Computed values

Q: What does rev-vdW-DF2 give for the reaction Ir(EtCp)* + H* → Ir* + EtCpH* on Al/Ir-terminated IrAl(110) (EtCpH: 1-ethylcyclopentadiene) (remark: this method puts whole depositions too far uphill)?
A: The reaction energy with each species adsorbed separately is 1.03 eV.

Task: estimate the r²SCAN result for a Ga atom (with a share of the trapped electrons; neighbours O at 1.84, 1.93 and 1.95 Å; nearest metal Zn at 2.40 Å; 3.74 Å from the defect) at an O vacancy holding one H (charge -1; as H on metal; the missing O was bonded to 1 Ga and 3 Zn; nearest metals Ga at 1.7 Å, Zn at 1.8 Å, Zn at 2.1 Å, Ga at 3.7 Å and In at 3.7 Å) in amorphous InGaZnO4 with a low mass density of 4.75 g cm⁻³ (remark: such values missed their lab check; a learned potential made the glass; it may ionize in a larger cell; metals trap two of the electrons, and in HSE06 such forms are almost never as stable as charge +1).
Answer: ⁷¹Ga quadrupolar coupling constant C_Q 29.5 MHz and asymmetry parameter η of the electric field gradient tensor 0.73

Q: What does ωB97M-V//ωB97X-D3(BJ) give for the gas-phase dissociation Nb(O)Me2⁻ → Nb(O)Me⁻ + CH3 (remark: not checked against measurements; a ground state's spin is unsure)?
A: The dissociation energy at 0 K is 3.05 eV.

Q: What does rev-vdW-DF2 give for tBuNH2 adsorbed on bare CoSi2(111), ending in a Si-Co-Si trilayer (coverage 0.91 per nm², intact) (remark: not checked against measurements)?
A: The energy of adsorption, negative when adsorption is favorable is -1.27 eV.

Q: What does rev-vdW-DF2 give for the reaction C2H2* → CHC* + H* on Si-terminated C49-TiSi2(021) (axes a < c < b)?
A: The C–H distance in the transition state, breaking bond is 1.56 Å, the ν_imag of the transition state (magnitude, slab frozen) is 962 cm⁻¹, the net Bader charge on the adsorbate in the activated complex is -2.14 e and the ΔE_ZPE‡ for the forward reaction is -0.17 eV.

Task: estimate the r²SCAN+rVV10 result for the band of the Si-H stretch of SiH bonded to three Si (one mode per cell) at the reacting site after the step GeH4(g) → GeH3* + H* (at two neighbouring top atoms (bare Si and bare Si)) on otherwise H-covered Si(111) (1.2 nm² cell) (remark: the product may have lower forms).
Answer: harmonic frequency ω 2149 cm⁻¹, anharmonic wavenumber ν̃_anh (Morse approximation) 2070 cm⁻¹ and ω_harm (D in place of H) 1545 cm⁻¹

Task: estimate the r²SCAN+rVV10 result for initially bare W(110), after adsorbing 14.2 F per nm² (0.85 nm² cell).
Answer: N_broken (back bonds, per cell) 0.0

Task: estimate the transition-state theory on r²SCAN+rVV10 result for the reaction [C6H13S]* + MoCl5 → Cl* + [C6H13S]MoCl4 at a full inhibitor layer of hexanethiol (bound by HexSH + OH* → C6H13S* + H2O; 4.5 per nm²) on amorphous Al2O3 film surface with an areal OH density of 7.2/nm² (1.11 nm² cell, gas at 10 Pa) (remark: not checked against measurements; from a constrained structure, not a true saddle; one patch of a glass that a learned potential made; the separated products may be too high; the slab has a lower form; the top may be a constrained point on the way into the layer; with estimated vibrations).
Answer: common logarithm of the net per-site reaction rate in s⁻¹ at 250 °C, competition from other reactions ignored -5.1, common logarithm of the net per-site reaction rate in s⁻¹ at 400 °C, competition from other reactions ignored -4.5 and common logarithm of the net per-site reaction rate in s⁻¹ at 550 °C, competition from other reactions ignored -4.1

Q: What does r²SCAN give for monoclinic (P21/c) Hf0.5Zr0.5O2 (clamped to the polar phase's (011) plane at +2% biaxial strain, in its own lowest orientation, one quasi-random Hf16Zr16O64 cell) (remark: not checked against measurements)?
A: The shortest edge length of the pseudo-cubic unit cell is 4.923 Å, the second-longest pseudocubic lattice parameter is 5.053 Å and the largest pseudocubic lattice parameter is 5.372 Å.

Task: estimate the r²SCAN+rVV10 result for the band of the bend of CH bonded to two C and Hf (mixed with the C-C stretch of CH bonded to two C and Hf; the 3rd highest in wavenumber of 5 such; 2 modes per cell) at the reacting site before the step O-H* + O-Hf(C5H5)(NMe2)2* → (O)2Hf(C5H5)(NMe2)* + HNMe2 (earlier: HfCp(NMe2)3 binds at O-H and loses NMe2 as HNMe2) on amorphous SiO2 with 4.1 OH per nm² (1.5 nm² cell) (remark: such values missed their lab check in r2SCAN+rVV10; one small patch, and a learned potential made the glass).
Answer: mean harmonic wavenumber weighted by IR intensity 1037 cm⁻¹ and ω_harm (D in place of H) 787 cm⁻¹

Q: What does DD-r²SCAN give for a Hg-on-Ga substitution in hexagonal gallium mononitride (in its lowest form at each charge) (remark: not checked against measurements)?
A: The charge-state transition level (1+/0) referenced to the VBM is 0.46 eV, the pressure dependence of the (+1/0) level above EV, d(ET − EV)/dP is -4 meV/GPa and the linear pressure coefficient of E_CBM − ε(+1/0) is 42 meV/GPa.

Q: What does DFT-LDA give for Te-doped polar orthorhombic HfO2 (Pca2₁) with Te on 6.25% of cation sites (stress-free, one quasi-random Hf30Te2O64 cell, uniform polarization reversal with the polar and spacer layers swapping roles) (remark: the same calculation in r2SCAN+rVV10 missed its lab check; real films switch at far lower fields)?
A: The homogeneous-switching coercive field from the path's steepest slope, forward is 19.7 MV/cm and the backward intrinsic coercive field (maximum-slope estimate from the switching path) is 19.7 MV/cm.

Q: What does r²SCAN+rVV10 give for vanadium on W's site in free-standing monolayer WS2 (2H) under 2% biaxial tension (remark: a lower bound, as the guest's own compounds aren't counted; not checked against measurements)?
A: The neutral defect formation energy (W-rich, V from bcc V) is -0.19 eV and the neutral defect formation energy (S-rich, V from bcc V) is -2.70 eV.

Task: estimate the DFT-LDA result for wurtzite AlN alloyed with Ca and Ti at 8.33% and 8.33% of the cation sites, respectively ((0001) film at +2% biaxial strain, one quasi-random Al40Ca4Ti4N48 cell) (remark: not checked against measurements).
Answer: a 3.225 Å and c 4.884 Å

Q: What does r²SCAN give for RuAl (ruthenium monoaluminide) in Pm-3m (in hydrostatic tension) (remark: run without spin, though a magnetic state lies lower at the highest stress)?
A: The smallest elastic wave modulus under an average linear strain of 8% is 47.0 GPa and the smallest elastic wave modulus under an average linear strain of 10% is 40.2 GPa.

Q: What does transition-state theory on rev-vdW-DF2//r²SCAN+rVV10 give for HfCl4 adsorbed on a full inhibitor layer of acetic acid (bound by AcOH + OH* → C2H3O2* + H2O; 3.9 per nm²), less one molecule per cell, on amorphous Ta2O5 film surface with an areal OH density of 4.7/nm² (1.27 nm² cell, gas at 10 Pa) (remark: not checked against measurements; one patch of a glass that a learned potential made; the slab has a lower form; with estimated vibrations)?
A: The log10 of the equilibrium fractional coverage by the intact molecule at 250 °C, ignoring reactions is 0.0.